First-principles data

monoclinic AlTiTaO₆ (space group Cm) / r2SCAN / net magnetic moment μ: 0.00 μ_B/atom
monoclinic Mn₂MoBr₇ (space group P2/c) / r2SCAN+U+rVV10 / net magnetic moment μ: 0.00 μ_B/atom
monoclinic YBiBr₆ (space group C2/m) / r2SCAN+D4 / net magnetic moment μ: 0.00 μ_B/atom
Li3Hg (space group P6/mmm) / r2SCAN / net magnetic moment μ: 0.04 μ_B/atom
tetragonal NaLa₂Sb₄ (space group P4̄m2) / PBE / net magnetic moment μ: 0.00 μ_B/atom
LiNO2 (space group Imm2) / HSE06 / net magnetic moment μ: 0.00 μ_B/atom
triclinic (NHS₄Cl₂)(Cl₂) (space group P1) / r2SCAN+D4 / net magnetic moment μ: 0.00 μ_B/atom
orthorhombic HfZrFe₂H₆ (space group Amm2) / r2SCAN / net magnetic moment μ: 0.00 μ_B/atom
orthorhombic BaLu₂ZnO₅ (space group Imm2) / r2SCAN / net magnetic moment μ: 0.00 μ_B/atom
D0a TiCu₃ / r2SCAN / net magnetic moment μ: 0.00 μ_B/atom
tetragonal Zr₂Ni₉Pt (space group P4̄m2) / r2SCAN / net magnetic moment μ: 0.24 μ_B/atom
AgC4N3 (space group Ima2) / r2SCAN+rVV10 / net magnetic moment μ: 0.00 μ_B/atom
orthorhombic Sc₂ZrS₄ (space group Cmmm) / r2SCAN+rVV10 / net magnetic moment μ: 0.00 μ_B/atom
rock-salt NbC (space group Fm-3m) / r2SCAN / net magnetic moment μ: 0.00 μ_B/atom
orthorhombic Mo₇O(P₂O₇)₆ (space group Amm2) / r2SCAN+U (remark: the magnetic order is undecided) / net magnetic moment μ: 0.23 μ_B/atom
monoclinic BaSnF₄ (barium tetrafluorostannate) (space group P2₁/c) / r2SCAN / net magnetic moment μ: 0.00 μ_B/atom